DFT results

Be2Hg6S5Se3 [P3m1] | vdW-DF2 | ΔH_f -0.18 eV/atom
Ge6SiC [P3m1] | PBEsol | N(E) within ~0.2 eV of E_F 0.098 states/eV per atom
CrSbF6 [R-3], keeping the MoSbF6 lattice | PBEsol+U | maximum atom-resolved spin moment 2.839 μB
Pd3CoPtNi5 [Pm], biaxial ε_∥ = +3%, (001) plane | SevenNet-l3i5 (machine-learned potential) (remark: doubtful: it relaxed to a cell whose proportions differ from the given one's by over 8%) | strain energy per atom 9.083 meV per atom | ⟨σ_∥⟩ (tension positive) 2.946 GPa
CoFe [C2/m] | PBEsol | magnetic moment per atom 0.28 μB per atom; vs lab value: CoFe (Pm-3m): saturation moment per atom 2.5 μB (0 K)
AlCoNi2C [P4/mmm] | PBEsol | c13 127.3 GPa | c33 457.8 GPa | c44 62.49 GPa | maximum atom-resolved spin moment 0.449 μB | isotropic Poisson ratio (VRH) 0.333 | longitudinal sound velocity v_l (polycrystalline) 7.053 km s⁻¹
Ga8Te3Se [Amm2] | MACE-MPA-0 (machine-learned potential) | ΔH_f -0.11 eV/atom
Zr2Au2Al3Ga [Fmmm] | PBEsol | N(E) within ~0.2 eV of E_F 0.403 states/eV per atom
Zr2BAs [Cmcm] | PET-OMat-S (machine-learned potential) | average volume per atom 17.0 A^3/atom
Sc6MoO12 [R-3] | r2SCAN | bulk elastic modulus 179 GPa
double perovskite strontium aluminum niobate, biaxial ε_∥ = +2.25%, (111) plane | HSE06+BSE | binding energy of the lowest Q = 0 exciton 0.679 eV | refractive index at 589 nm including excitonic effects 2.191
selenium [C2/m] | r²SCAN+D3(BJ) (remark: doubtful) | a 5.238 Å | cell length c 4.075 Å